compound	space group	method	ΔE_f [eV/atom]	experiment
CoSbO₃	P-3	r2SCAN+U+rVV10	-1.44	-
Sc₂OsCd	Pm-3m	r2SCAN+rVV10	-0.44	-
Ba3Fe6O6(AsO3)2(AsO4)2	P-1	r2SCAN+U	-1.90	-
Mn₃CdN	Pm-3m	r²SCAN	-0.30	-
BeB2C2	Cc	r²SCAN	-0.14	-
Ru₂O₅	Cmmm	r²SCAN	-0.92	-
Zn₃N₂	R-3m	r²SCAN	-0.03	Zn3N2 (cubic, Ia-3): formation enthalpy = -22.6 kJ/mol, or -0.0468 eV/atom (298 K)
SbAsSe₄	P2₁/c	r2SCAN+rVV10	-0.16	-
Bi2HgSe4	R-3m	r2SCAN+rVV10	-0.36	-
Cu₅InO₄	Pbcn	r²SCAN	-0.79	-
Mg2TaO4	P3m1	r²SCAN	-2.87	-
Ti₂RuO₆	Pmn2₁	r²SCAN	-2.59	-